Relaxed structures from a DFT study of interstitial H near the interface of HfO2 on Si(001)

They can include metastable forms and reference structures, such as a clean host or a free molecule. Learned potentials proposed many of the starting structures, and made any amorphous part.

A periodic cell (H5Hf39O90Si104, charge +1), relaxed in r2SCAN:
238
Lattice="10.8885 0 0 0 10.8885 0 -0.3885 -0.5417 31.6355" pbc="T T T"
O 1.309 9.182 0.084
Si 0.183 10.345 0.325
O 1.122 3.993 0.399
Si 7.651 8.408 0.388
Si 5.393 10.747 0.44
Si 2.472 3.084 0.531
Si 5.835 4.991 0.71
Si 10.878 5.147 0.674
Si 2.435 8.146 0.672
Si 7.434 3.183 0.752
Si 1.493 1.104 1.471
Si 9.352 9.474 1.71
Si 6.547 1.351 1.88
Si 3.998 4.12 1.947
Si 6.682 6.822 1.891
Si 3.936 9.497 1.854
Si 9.231 4.11 1.951
Si 1.161 6.716 1.974
H 0.315 1.918 2.204
Si 8.025 -0.016 3.119
Si 2.588 -0.026 3.22
Si 5.277 8.138 3.231
Si 10.646 8.135 3.202
Si 5.23 2.671 3.309
Si 2.605 5.447 3.291
Si 8.003 5.531 3.339
Si 10.511 2.826 3.405
Si 1.149 9.509 4.538
Si 6.67 9.521 4.537
Si 3.888 1.328 4.648
Si 9.303 1.269 4.628
Si 1.239 4.06 4.609
Si 6.617 4.083 4.608
Si 3.918 6.82 4.644
Si 9.386 6.824 4.676
Si 5.298 -0.037 5.937
Si 2.521 8.175 5.946
Si 10.713 -0.044 5.962
Si 2.538 2.682 5.998
Si 7.978 2.711 5.961
Si 5.263 5.432 5.985
Si 10.747 5.425 5.974
Si 7.989 8.183 5.967
Si 1.165 1.33 7.326
Si 6.626 1.332 7.328
Si 3.903 4.065 7.345
Si 9.369 4.058 7.304
Si 1.208 6.791 7.343
Si 6.638 6.806 7.313
Si 3.916 9.508 7.294
Si 9.348 9.509 7.347
Si 2.557 -0.022 8.647
Si 8.013 5.439 8.641
Si 7.989 -0.018 8.705
Si 5.27 2.696 8.692
Si 10.713 2.705 8.676
Si 2.555 5.426 8.716
Si 5.258 8.143 8.665
Si 10.708 8.138 8.693
Si 3.882 1.328 10.036
Si 9.362 1.358 10.041
Si 6.66 4.091 10
Si 1.215 9.508 10.013
Si 6.599 9.497 10.044
Si 1.178 4.051 10.061
Si 3.937 6.785 10.06
Si 9.352 6.762 10.05
Si -0.129 0 11.359
Si 5.224 -0.03 11.402
Si 2.54 2.683 11.419
Si 8.017 2.758 11.367
Si 5.305 5.405 11.399
Si 10.719 5.415 11.428
Si 7.942 8.095 11.384
Si 2.563 8.156 11.387
Si 6.579 1.435 12.642
Si 9.354 9.501 12.603
Si 3.937 4.04 12.744
Si 1.241 6.775 12.744
Si 1.191 1.33 12.816
Si 9.363 4.065 12.815
Si 6.622 6.734 12.828
Si 3.881 9.491 12.809
Si 7.987 0.053 13.82
Si 10.688 8.153 13.972
Si 5.27 2.701 14.149
Si 2.647 5.42 14.113
Si 2.542 -0.025 14.209
Si -0.129 2.732 14.188
Si 7.994 5.374 14.224
Si 5.216 8.089 14.16
Si 6.682 9.6 15.159
Si 9.235 1.327 15.315
Si 9.468 6.769 15.423
Si 1.12 9.422 15.441
Si 1.312 4.096 15.529
Si 3.962 1.308 15.577
Si 6.595 4.024 15.623
Si 3.921 6.73 15.657
Si 8.109 8.344 16.438
Si 10.323 10.603 16.559
Si 0.339 5.871 16.725
Si 1.98 7.625 16.674
Si 5.552 -0.012 16.756
Si 7.679 2.295 16.807
Si 2.912 2.966 16.902
Si 5.143 5.206 17.114
O 9.176 9.488 17.198
O 6.633 1.108 17.343
O 6.968 7.648 17.322
O 4.031 4.021 17.585
O 10.581 0.432 18.019
H 8.38 2.84 17.995
O 4.996 9.888 17.959
H 2.151 8.058 18.078
O -0.014 5.415 18.232
O 2.357 2.325 18.3
O 5.736 5.758 18.538
Hf 5.97 7.998 19.034
Hf 9.221 10.229 19.301
O 7.713 8.978 19.396
Hf 0.986 1.392 19.457
O 1.663 10.289 19.527
O 3.902 7.882 19.565
Hf 3.666 9.991 19.692
O 10.567 2.835 19.782
O 8.565 6.147 19.828
O 8.079 0.897 19.875
O 4.317 1.054 19.928
O 5.966 3.008 20.009
Hf 10.102 4.855 19.965
Hf 3.932 3.163 20.176
O 10.115 8.736 20.281
Hf 6.821 4.953 20.429
O 2.474 4.549 20.47
O 8.493 3.772 20.646
O 5.482 9.72 20.607
O 10.48 0.372 20.78
Hf 6.238 0.897 20.756
O 6.513 7.132 20.751
O 4.808 5.055 21.037
O 2.078 1.96 21.064
Hf 3.326 6.607 21.115
Hf 8.388 7.844 21.157
Hf 9.201 2.007 21.372
O 0.345 5.268 21.533
Hf 0.85 9.569 21.46
O 1.512 7.637 21.56
O 2.938 10.066 21.624
O 7.624 9.889 21.87
O 7.298 1.946 22.168
O 4.047 2.873 22.22
Hf 1.659 3.798 22.268
O 4.405 7.663 22.312
O 9.133 6.331 22.395
O 6.894 4.929 22.482
O 5.248 0.462 22.63
O -0.227 2.818 22.553
Hf 3.208 0.868 22.718
Hf 5.7 9.094 22.723
O 10.168 8.72 22.821
O 3.031 5.428 22.912
Hf 0.154 6.756 22.979
Hf 5.01 4.52 23.199
O 7.418 7.957 23.239
O 1.053 -0.277 23.269
O 9.21 0.772 23.387
O 2.039 2.242 23.67
Hf 8.62 9.752 23.696
O 0.863 5.034 24.044
Hf 7.83 6 23.995
Hf 0.207 1.469 24.075
Hf 6.789 1.487 24.077
O 1.631 7.724 24.325
O 5.975 3.243 24.406
O 6.676 10.354 24.423
O 3.307 -0.262 24.469
O 5.721 5.988 24.494
O 4.976 8.578 24.73
O 9.932 6.649 24.82
Hf 2.617 5.989 24.919
O 3.661 4.238 25.06
O 8.549 4.41 25.194
Hf 1.665 9.579 25.222
O 0.247 2.851 25.527
O 5.138 1.325 25.567
Hf 10.516 4.795 25.744
O 8.876 9.611 25.686
O 0.74 0.394 25.792
O 8.003 1.516 25.752
O 7.648 7.024 25.834
Hf 4.807 10.266 25.857
Hf 5.672 7.245 26.077
Hf 4.406 2.998 26.359
O 1.412 5.637 26.522
O 3.657 6.826 26.468
Hf 9.403 7.759 26.545
O 0.356 8.692 26.718
Hf 7.806 3.293 26.831
O 3.072 9.471 26.756
O 5.948 4.201 26.88
O 6.243 9.199 27.029
Hf 8.02 -0.126 27.282
Hf 0.496 1.824 27.343
O 2.525 2.689 27.304
O 9.783 3.375 27.352
O 9.905 5.986 27.497
O 9.835 0.487 27.847
O 4.507 0.328 27.913
O 7.113 1.714 28.003
Hf 2.311 6.656 28.075
O 6.114 6.741 28.105
O 8.892 8.887 28.192
O 1.448 0.213 28.548
Hf -0.053 9.703 28.626
O 4.739 2.963 28.745
O 7.834 4.337 28.735
O 3.68 5.309 28.66
Hf 3.137 9.915 28.742
Hf 5.863 4.895 28.861
Hf 10.098 4.614 29.004
O 1.674 8.447 28.969
O 0.556 2.973 29.081
Hf 2.532 3.632 29.102
Hf 6.418 8.492 29.146
O 6.958 -0.428 29.168
Hf 5.64 1.17 29.246
O 1.205 5.363 29.174
O 4.451 8.524 29.298
O 7.51 7.38 30.506
O 10.207 10.157 30.477
O 4.488 0.057 30.693
O 2.816 2.513 30.734
O 5.369 4.868 30.791
H 7.327 2.31 30.926
O 9.806 5.049 30.927
H 2.747 6.907 31.195
O 6.135 9.069 31.627

A periodic cell (H5Hf39O90Si104, net moment 1 μB), relaxed in r2SCAN:
238
Lattice="10.8885 0 0 0 10.8885 0 -0.3885 -0.5417 31.6355" pbc="T T T"
Si 10.876 9.448 0.056
O 1.627 9.463 0.123
O 1.23 4.207 0.269
Si 7.644 8.393 0.429
Si 5.423 10.759 0.468
Si 2.438 3.136 0.58
Si 0.001 5.231 0.645
Si 5.865 4.991 0.734
Si 2.568 8.228 0.721
Si 7.498 3.216 0.769
H 0.344 0.684 0.988
Si 1.309 1.462 1.83
Si 9.328 9.446 1.765
Si 6.579 1.387 1.885
Si 1.168 6.814 1.935
Si 6.7 6.812 1.921
Si 4.012 9.552 1.942
Si 9.348 4.079 1.961
Si 4.011 4.155 1.952
Si 2.58 0.03 3.217
Si 8.053 0.049 3.156
Si 10.766 2.711 3.25
Si 10.661 8.162 3.242
Si 5.24 2.696 3.31
Si 2.612 5.509 3.275
Si 8.074 5.509 3.321
Si 5.341 8.166 3.285
Si 9.389 1.36 4.592
Si 1.239 4.107 4.594
Si 6.651 4.099 4.602
Si 1.174 9.549 4.557
Si 6.718 9.568 4.573
Si 3.899 1.35 4.658
Si 3.939 6.85 4.651
Si 9.409 6.829 4.694
Si 8.023 2.728 5.947
Si 5.315 -0.009 5.953
Si 10.725 0 5.959
Si 2.556 2.737 5.985
Si 10.782 5.448 5.988
Si 5.291 5.452 5.978
Si 2.542 8.203 5.955
Si 8.024 8.207 5.981
Si 1.188 1.369 7.317
Si 6.66 1.364 7.323
Si 3.93 4.089 7.346
Si 9.389 4.085 7.306
Si 6.657 6.831 7.314
Si 3.931 9.536 7.306
Si 1.226 6.819 7.353
Si 9.381 9.539 7.352
Si 2.568 0.01 8.647
Si 8.031 5.462 8.642
Si 8.007 0.002 8.704
Si 5.295 2.716 8.691
Si 10.729 2.728 8.678
Si 2.576 5.448 8.716
Si 5.273 8.163 8.669
Si 10.732 8.166 8.704
Si 3.902 1.35 10.036
Si 9.379 1.377 10.041
Si 6.678 4.112 10.002
Si 1.232 9.536 10.021
Si 6.616 9.516 10.046
Si 1.196 4.071 10.061
Si 3.954 6.804 10.064
Si 9.369 6.785 10.052
Si -0.118 0.017 11.366
Si 5.236 -0.015 11.402
Si 2.554 2.699 11.421
Si 8.03 2.773 11.368
Si 5.319 5.419 11.402
Si 10.732 5.431 11.428
Si 7.954 8.111 11.387
Si 2.576 8.174 11.389
Si 6.59 1.448 12.643
Si 9.365 9.515 12.607
Si 3.949 4.054 12.748
Si 1.252 6.79 12.745
Si 1.203 1.345 12.819
Si 9.375 4.078 12.816
Si 6.634 6.747 12.832
Si 3.893 9.504 12.811
Si 7.992 0.063 13.824
Si 10.695 8.161 13.975
Si 2.653 5.429 14.116
Si 2.548 -0.017 14.211
Si -0.122 2.742 14.191
Si 5.277 2.708 14.151
Si 8.002 5.38 14.226
Si 5.222 8.097 14.162
Si 6.688 9.606 15.161
Si 9.241 1.334 15.319
Si 9.477 6.773 15.426
Si 1.127 9.428 15.444
Si 1.318 4.103 15.534
Si 3.968 1.312 15.58
Si 6.602 4.027 15.625
Si 3.926 6.737 15.661
Si 8.108 8.341 16.436
Si 10.324 10.604 16.557
Si 0.344 5.874 16.734
Si 1.985 7.63 16.679
Si 5.554 -0.013 16.76
Si 7.682 2.295 16.812
Si 2.912 2.965 16.906
Si 5.143 5.203 17.112
O 9.176 9.487 17.198
O 6.636 1.107 17.349
O 6.967 7.643 17.319
O 4.03 4.019 17.59
O 10.578 0.428 18.021
H 8.38 2.839 18.002
O 4.996 9.883 17.962
H 2.154 8.067 18.081
O -0.012 5.412 18.24
O 2.358 2.32 18.306
O 5.737 5.75 18.539
Hf 5.965 7.982 19.031
Hf 9.218 10.216 19.296
O 7.706 8.967 19.395
Hf 0.982 1.379 19.456
O 1.656 10.274 19.525
O 3.895 7.862 19.567
Hf 3.659 9.972 19.69
O 10.564 2.822 19.785
O 8.556 6.13 19.82
O 8.075 0.882 19.873
O 4.311 1.034 19.934
O 5.958 2.992 20.01
Hf 10.094 4.84 19.965
Hf 3.925 3.145 20.18
O 10.108 8.719 20.273
Hf 6.812 4.935 20.425
O 2.463 4.527 20.475
O 5.469 9.698 20.611
O 8.486 3.756 20.651
O 6.506 7.113 20.746
O 10.475 0.355 20.778
Hf 6.235 0.867 20.758
O 4.797 5.036 21.035
O 2.069 1.938 21.067
Hf 3.32 6.587 21.121
Hf 8.378 7.828 21.154
Hf 9.196 1.988 21.376
O 0.335 5.246 21.535
Hf 0.84 9.547 21.458
O 1.502 7.615 21.56
O 2.927 10.045 21.621
O 7.604 9.877 21.865
O 7.292 1.918 22.167
O 4.034 2.853 22.223
Hf 1.648 3.775 22.273
O 4.395 7.644 22.317
O 9.117 6.31 22.385
O 6.877 4.916 22.475
O 5.235 0.445 22.629
O -0.235 2.795 22.561
Hf 3.197 0.848 22.716
Hf 5.685 9.08 22.738
O 10.152 8.695 22.809
O 3.021 5.4 22.92
Hf 0.14 6.731 22.981
Hf 5.001 4.496 23.21
O 7.405 7.938 23.232
O 1.042 -0.305 23.269
O 9.212 0.75 23.375
O 2.027 2.216 23.672
Hf 8.609 9.737 23.688
O 0.847 5.003 24.043
Hf 7.81 5.976 23.988
Hf 0.198 1.44 24.084
Hf 6.768 1.468 24.076
O 1.621 7.691 24.326
O 5.995 3.233 24.386
O 6.662 10.332 24.418
O 3.294 -0.283 24.462
O 5.69 5.973 24.495
O 4.948 8.567 24.741
O 9.904 6.61 24.803
Hf 2.601 5.948 24.928
O 3.645 4.194 25.087
O 8.525 4.387 25.186
Hf 1.665 9.551 25.219
O 0.242 2.818 25.537
O 5.105 1.323 25.574
O 7.986 1.491 25.738
Hf 10.491 4.758 25.746
O 8.873 9.588 25.663
O 0.72 0.353 25.802
O 7.613 6.994 25.819
Hf 4.777 10.257 25.881
Hf 5.642 7.233 26.089
Hf 4.353 2.962 26.425
O 1.387 5.601 26.519
O 3.635 6.792 26.477
Hf 9.358 7.716 26.526
O 0.329 8.631 26.691
Hf 7.767 3.267 26.826
O 3.05 9.471 26.767
O 5.908 4.17 26.887
O 6.22 9.19 27.018
Hf 7.985 -0.16 27.269
O 9.75 3.345 27.341
Hf 0.461 1.799 27.365
O 2.483 2.664 27.36
O 9.872 5.954 27.484
O 4.477 0.314 27.934
O 9.8 0.458 27.851
O 7.077 1.684 27.983
Hf 2.289 6.603 28.084
O 6.102 6.723 28.113
O 8.813 8.847 28.128
Hf -0.048 9.654 28.519
O 1.418 0.18 28.557
O 7.806 4.308 28.723
O 3.648 5.261 28.691
O 4.717 2.935 28.77
Hf 3.132 9.888 28.797
Hf 5.833 4.875 28.878
O 1.679 8.401 28.937
Hf 10.05 4.59 29.01
O 0.497 2.936 29.099
O 6.95 -0.444 29.166
Hf 2.475 3.59 29.177
O 1.164 5.327 29.171
Hf 6.443 8.47 29.173
Hf 5.627 1.147 29.27
O 4.464 8.512 29.293
O 10.124 9.695 30.358
O 7.515 7.375 30.535
O 4.492 0.028 30.7
O 2.778 2.428 30.77
O 5.393 4.864 30.805
H 7.321 2.32 30.93
O 9.756 5.087 30.905
H 2.858 6.949 31.25
O 6.137 9.061 31.628

A periodic cell (H5Hf39O90Si104, charge +1), relaxed in r2SCAN:
238
Lattice="10.8885 0 0 0 10.8885 0 -0.3885 -0.5417 31.6355" pbc="T T T"
O 1.361 9.35 0.17
O 1.179 4.154 0.255
Si 7.668 8.438 0.367
Si 0.18 10.471 0.384
Si 5.372 10.725 0.421
Si 8.11 2.498 0.528
Si 2.369 3.06 0.511
Si 10.867 5.207 0.633
Si 2.413 8.219 0.705
Si 5.425 5.42 0.79
Si 1.214 1.322 1.671
Si 9.345 9.498 1.696
Si 6.579 1.313 1.828
Si 9.296 4.029 1.879
Si 3.889 4.099 1.948
Si 6.684 6.945 1.928
Si 3.933 9.53 1.88
Si 1.136 6.753 1.966
Si 8.012 -0.035 3.141
Si 10.717 2.63 3.146
Si 2.542 0.035 3.164
Si 5.287 2.7 3.229
Si 7.987 5.435 3.231
Si 10.629 8.16 3.195
Si 2.554 5.468 3.314
Si 5.255 8.2 3.296
Si 9.355 1.316 4.543
Si 1.154 9.537 4.518
Si 3.894 1.351 4.574
Si 1.175 4.019 4.551
Si 6.619 4.082 4.588
Si 3.905 6.822 4.647
Si 9.346 6.795 4.597
Si 6.673 9.542 4.582
Si 5.285 0.002 5.924
Si 10.7 -0.025 5.926
Si 2.541 2.703 5.941
Si 8.004 2.698 5.911
Si 10.724 5.411 5.915
Si 2.505 8.189 5.931
Si 7.988 8.156 5.949
Si 5.262 5.431 5.969
Si 1.174 1.339 7.284
Si 6.635 1.353 7.301
Si 3.895 4.064 7.32
Si 9.36 4.062 7.274
Si 1.179 6.788 7.3
Si 6.633 6.802 7.304
Si 3.904 9.526 7.273
Si 9.352 9.506 7.312
Si 2.547 -0.011 8.63
Si 10.716 2.711 8.643
Si 8.009 5.434 8.627
Si 5.25 8.154 8.642
Si 7.986 -0.021 8.672
Si 5.271 2.703 8.672
Si 2.541 5.431 8.681
Si 10.705 8.141 8.672
Si 3.883 1.333 10.018
Si 9.363 1.358 10.01
Si 1.175 4.054 10.038
Si 6.655 4.093 9.99
Si 3.926 6.79 10.033
Si 9.349 6.765 10.033
Si 1.21 9.511 9.996
Si 6.597 9.502 10.024
Si -0.134 0.002 11.343
Si 8.018 2.755 11.349
Si 5.224 -0.027 11.387
Si 2.538 2.688 11.402
Si 5.297 5.412 11.382
Si 10.718 5.418 11.412
Si 7.939 8.098 11.367
Si 2.559 8.159 11.372
Si 6.581 1.434 12.633
Si 9.351 9.503 12.592
Si 3.934 4.043 12.733
Si 1.24 6.776 12.733
Si 1.19 1.333 12.801
Si 9.363 4.065 12.801
Si 6.618 6.738 12.815
Si 3.881 9.492 12.797
Si 7.986 0.052 13.818
Si 10.686 8.154 13.963
Si 5.27 2.702 14.14
Si 2.645 5.421 14.108
Si 2.541 -0.023 14.199
Si -0.129 2.733 14.179
Si 7.992 5.375 14.211
Si 5.215 8.091 14.153
Si 6.682 9.598 15.16
Si 9.238 1.326 15.312
Si 9.469 6.769 15.418
Si 1.119 9.424 15.434
Si 1.312 4.096 15.529
Si 3.963 1.307 15.573
Si 6.595 4.026 15.616
Si 3.922 6.73 15.653
Si 8.113 8.345 16.44
Si 10.327 -0.283 16.564
Si 0.338 5.87 16.728
Si 1.982 7.626 16.67
Si 5.553 -0.014 16.76
Si 7.68 2.296 16.801
Si 2.914 2.965 16.905
Si 5.146 5.206 17.116
O 9.179 9.489 17.206
O 6.635 1.109 17.341
O 6.978 7.652 17.335
O 4.034 4.021 17.585
O 10.591 0.428 18.027
H 8.38 2.842 17.99
O 5.003 9.889 17.971
H 2.16 8.063 18.073
O -0.014 5.417 18.239
O 2.361 2.322 18.305
O 5.74 5.755 18.544
Hf 5.976 7.995 19.043
Hf 9.231 10.226 19.311
O 7.72 8.978 19.416
Hf 0.996 1.393 19.468
O 1.671 10.289 19.546
O 3.908 7.879 19.584
Hf 3.675 9.989 19.705
O 10.578 2.835 19.797
O 8.087 0.892 19.891
O 4.328 1.051 19.945
O 8.577 6.146 19.852
O 5.975 3.007 20.028
Hf 10.116 4.854 19.977
Hf 3.943 3.159 20.203
O 10.118 8.737 20.306
Hf 6.829 4.949 20.445
O 2.485 4.549 20.494
O 5.487 9.716 20.627
O 8.504 3.771 20.661
O 10.488 0.373 20.792
Hf 6.247 0.886 20.776
O 6.518 7.124 20.759
O 2.091 1.963 21.079
O 4.819 5.051 21.062
Hf 3.338 6.606 21.139
Hf 8.389 7.84 21.172
Hf 9.209 2.006 21.387
Hf 0.859 9.573 21.478
O 0.352 5.27 21.554
O 1.522 7.639 21.587
O 2.949 10.063 21.639
O 7.619 9.896 21.897
O 7.303 1.942 22.189
O 4.067 2.864 22.246
Hf 1.666 3.801 22.289
O 4.417 7.661 22.335
O 9.144 6.34 22.42
O 6.904 4.926 22.502
O -0.221 2.82 22.568
O 5.251 0.457 22.652
Hf 3.207 0.862 22.74
Hf 5.701 9.097 22.75
O 3.046 5.424 22.942
O 10.184 8.729 22.855
Hf 0.167 6.761 23.003
Hf 5.022 4.513 23.226
O 1.071 -0.262 23.276
O 7.422 7.957 23.256
O 9.222 0.767 23.401
O 2.047 2.247 23.687
Hf 8.625 9.752 23.716
Hf 7.84 6.002 24.013
Hf 0.214 1.473 24.09
Hf 6.78 1.481 24.093
O 0.877 5.039 24.071
O 1.65 7.72 24.358
O 3.312 -0.275 24.489
O 6.004 3.25 24.454
O 5.73 5.982 24.517
O 6.671 10.349 24.455
O 9.945 6.654 24.845
O 4.975 8.561 24.764
Hf 2.629 5.986 24.957
O 3.671 4.227 25.088
O 8.562 4.416 25.212
Hf 1.666 9.575 25.254
O 0.257 2.856 25.546
O 5.123 1.321 25.576
O 8.867 9.61 25.709
O 0.739 0.397 25.804
O 8.007 1.512 25.762
Hf 10.532 4.803 25.769
O 7.658 7.02 25.857
Hf 4.802 10.255 25.88
Hf 5.684 7.23 26.107
Hf 4.405 2.987 26.391
O 3.685 6.784 26.527
O 1.43 5.646 26.564
Hf 9.412 7.764 26.569
O 0.351 8.708 26.736
Hf 7.808 3.287 26.826
O 3.069 9.46 26.782
O 5.943 4.207 26.929
O 6.237 9.177 27.061
Hf 8.022 -0.132 27.301
O 2.529 2.701 27.336
Hf 0.49 1.822 27.356
O 9.774 3.373 27.362
O 9.903 5.985 27.515
O 4.501 0.322 27.928
O 9.829 0.492 27.866
O 7.091 1.706 28.003
Hf 2.357 6.656 28.143
O 6.128 6.706 28.142
O 8.898 8.891 28.218
O 1.449 0.211 28.549
Hf -0.056 9.708 28.662
O 4.736 2.961 28.776
O 7.837 4.313 28.761
O 3.706 5.318 28.826
Hf 3.133 9.92 28.783
Hf 5.888 4.864 28.899
Hf 10.103 4.62 29.016
O 1.662 8.445 29.002
O 0.544 2.966 29.093
Hf 2.519 3.613 29.15
O 6.95 -0.435 29.189
O 1.211 5.354 29.187
Hf 6.388 8.483 29.158
Hf 5.638 1.164 29.262
O 4.412 8.461 29.271
O 7.487 7.348 30.502
O 10.232 10.2 30.502
O 4.443 -0.002 30.66
O 2.782 2.426 30.743
H 7.007 2.498 30.936
O 5.492 4.667 30.933
O 9.773 5.147 30.906
H 2.697 6.976 31.203
H 8.702 0.995 31.591
O 6.115 9.054 31.576

A periodic cell (H5Hf39O90Si104, charge -1), relaxed in r2SCAN:
238
Lattice="10.8885 0 0 0 10.8885 0 -0.3885 -0.5417 31.6355" pbc="T T T"
O 1.366 9.349 0.194
O 1.216 4.115 0.29
Si 7.643 8.351 0.351
Si 0.188 10.472 0.425
Si 5.331 10.655 0.426
Si 2.448 3.053 0.506
Si 7.536 3.106 0.613
Si 5.933 4.915 0.678
Si -0.007 5.138 0.689
Si 2.416 8.201 0.708
Si 1.281 1.303 1.685
Si 9.343 9.446 1.678
Si 6.602 1.298 1.766
Si 4.049 4.07 1.876
Si 6.742 6.752 1.878
Si 3.952 9.459 1.919
Si 9.321 3.969 1.961
Si 1.175 6.709 1.969
Si 8.043 -0.042 3.094
Si 2.583 -0.004 3.188
Si 5.285 2.617 3.228
Si 10.785 2.597 3.163
Si 2.653 5.404 3.243
Si 5.336 8.083 3.228
Si 10.659 8.123 3.191
Si 8.106 5.451 3.298
Si 9.4 1.276 4.528
Si 1.259 3.993 4.532
Si 1.183 9.498 4.517
Si 6.712 9.489 4.522
Si 3.935 1.301 4.608
Si 6.668 4.033 4.55
Si 3.957 6.767 4.616
Si 9.421 6.787 4.66
Si 5.333 -0.066 5.909
Si 10.731 -0.062 5.925
Si 8.045 2.662 5.891
Si 5.312 5.379 5.945
Si 10.808 5.377 5.92
Si 2.557 8.139 5.907
Si 2.588 2.673 5.951
Si 8.031 8.151 5.95
Si 1.207 1.31 7.279
Si 6.681 1.308 7.282
Si 3.947 4.031 7.321
Si 9.409 4.027 7.254
Si 1.242 6.752 7.305
Si 6.671 6.769 7.283
Si 3.946 9.477 7.262
Si 9.388 9.485 7.325
Si 2.586 -0.047 8.614
Si 10.75 2.679 8.639
Si 8.052 5.402 8.607
Si 5.288 8.111 8.636
Si 8.023 -0.044 8.679
Si 5.318 2.661 8.661
Si 2.594 5.397 8.688
Si 10.748 8.106 8.664
Si 3.919 1.299 10.006
Si 9.397 1.335 10.014
Si 1.21 4.025 10.034
Si 6.696 4.062 9.976
Si 9.385 6.733 10.022
Si 3.967 6.759 10.039
Si 1.246 9.483 9.988
Si 6.629 9.47 10.019
Si -0.1 -0.027 11.339
Si 8.049 2.731 11.349
Si 5.253 -0.058 11.383
Si 2.573 2.655 11.394
Si -0.14 5.389 11.408
Si 5.337 5.377 11.378
Si 2.591 8.133 11.368
Si 7.974 8.067 11.36
Si 6.608 1.41 12.629
Si 9.38 9.477 12.588
Si 3.963 4.015 12.727
Si 1.264 6.756 12.728
Si 1.221 1.305 12.797
Si 9.39 4.042 12.801
Si 6.65 6.711 12.81
Si 3.906 9.467 12.796
Si 8.01 0.025 13.814
Si 10.711 8.133 13.967
Si 5.295 2.678 14.138
Si 2.667 5.397 14.096
Si 5.242 8.066 14.147
Si 2.564 -0.05 14.202
Si -0.103 2.706 14.173
Si 8.019 5.353 14.213
Si 6.701 9.578 15.16
Si 9.261 1.301 15.307
Si 9.485 6.754 15.421
Si 1.135 9.405 15.446
Si 1.328 4.08 15.518
Si 3.982 1.29 15.571
Si 6.613 4.01 15.617
Si 3.939 6.707 15.643
Si 8.124 8.325 16.448
Si 10.336 10.582 16.577
Si 0.351 5.85 16.73
Si 2.001 7.6 16.669
Si 5.57 -0.029 16.759
Si 7.704 2.278 16.792
Si 2.92 2.948 16.893
Si 5.154 5.19 17.115
O 9.187 9.468 17.212
O 6.659 1.092 17.329
O 6.981 7.629 17.329
O 4.039 4.003 17.57
O 10.581 0.416 18.036
H 8.405 2.82 17.982
O 5.015 9.881 17.968
H 2.19 8.026 18.073
O -0.012 5.404 18.238
O 2.334 2.312 18.276
O 5.729 5.749 18.543
Hf 5.977 7.99 19.041
Hf 9.214 10.235 19.33
O 7.713 8.974 19.399
Hf 0.99 1.401 19.475
O 1.678 10.3 19.548
O 3.916 7.899 19.587
Hf 3.685 10.01 19.723
O 10.562 2.838 19.782
O 8.07 0.908 19.897
O 4.331 1.074 19.921
O 8.572 6.141 19.851
Hf 10.111 4.857 19.988
O 5.974 3.02 20.056
Hf 3.935 3.18 20.227
O 10.111 8.748 20.315
O 2.478 4.569 20.485
Hf 6.833 4.955 20.477
O 5.498 9.743 20.637
O 8.504 3.775 20.687
O 10.48 0.381 20.789
Hf 6.236 0.917 20.796
O 6.517 7.124 20.755
O 2.08 1.978 21.074
O 4.813 5.07 21.069
Hf 3.342 6.636 21.158
Hf 8.379 7.859 21.19
Hf 9.204 2.005 21.407
Hf 0.861 9.59 21.489
O 0.349 5.293 21.552
O 1.527 7.657 21.582
O 2.956 10.075 21.645
O 7.666 9.884 21.87
O 7.306 1.937 22.22
O 4.026 2.897 22.247
Hf 1.664 3.829 22.299
O 4.428 7.687 22.347
O 9.142 6.36 22.425
O 6.899 4.927 22.524
O -0.224 2.845 22.557
O 5.222 0.477 22.657
Hf 3.178 0.87 22.776
Hf 5.713 9.136 22.775
O 3.024 5.459 22.94
O 10.213 8.752 22.867
Hf 0.167 6.782 23.016
O 1.088 -0.198 23.246
Hf 4.996 4.551 23.244
O 7.425 7.971 23.25
O 9.24 0.781 23.401
O 2.038 2.291 23.698
Hf 8.638 9.77 23.733
Hf 7.848 6.016 24.035
Hf 0.206 1.511 24.103
Hf 6.785 1.485 24.142
O 0.862 5.063 24.077
O 1.638 7.759 24.349
O 5.877 3.21 24.418
O 6.718 10.361 24.38
O 3.281 -0.202 24.542
O 5.743 6.012 24.514
O 4.973 8.638 24.773
O 9.938 6.683 24.854
Hf 2.613 6.025 24.981
O 3.663 4.291 25.102
O 8.556 4.434 25.234
Hf 1.63 9.591 25.302
O 0.238 2.892 25.546
O 5.191 1.297 25.688
O 8.846 9.64 25.725
O 0.697 0.425 25.798
O 8.006 1.537 25.784
Hf 10.532 4.843 25.799
O 7.66 7.067 25.841
Hf 4.704 10.274 25.988
Hf 5.688 7.282 26.097
Hf 4.429 3.014 26.387
O 3.689 6.856 26.492
O 1.424 5.721 26.578
Hf 9.401 7.796 26.6
O 0.324 8.745 26.735
O 2.987 9.476 26.815
Hf 7.84 3.3 26.902
O 5.997 4.21 26.865
O 6.205 9.206 27.072
O 2.502 2.717 27.3
Hf 7.999 -0.121 27.355
Hf 0.49 1.854 27.371
O 9.817 3.432 27.385
O 9.896 6.027 27.537
O 9.806 0.536 27.886
O 4.411 0.295 28.003
O 7.116 1.714 28.06
O 6.148 6.74 28.103
Hf 2.424 6.749 28.171
O 8.895 8.937 28.232
O 1.42 0.245 28.556
O 4.721 2.972 28.641
O 3.719 5.315 28.691
Hf -0.084 9.749 28.708
O 7.847 4.337 28.762
Hf 5.879 4.893 28.866
Hf 3.089 9.961 28.919
O 1.58 8.489 29.043
O 0.566 3.008 29.101
Hf 2.548 3.638 29.116
Hf 10.158 4.668 29.055
O 4.254 8.308 29.123
O 6.883 -0.457 29.216
O 1.251 5.411 29.189
Hf 6.267 8.475 29.192
Hf 5.635 1.205 29.321
O 7.48 7.359 30.448
O 10.233 10.249 30.549
O 4.298 -0.221 30.633
O 2.782 2.417 30.688
O 5.404 4.875 30.783
H 5.608 2.052 31.045
H 7.854 2.306 30.952
O 9.803 5.104 30.953
H 2.687 7.004 31.178
O 6.032 8.938 31.554
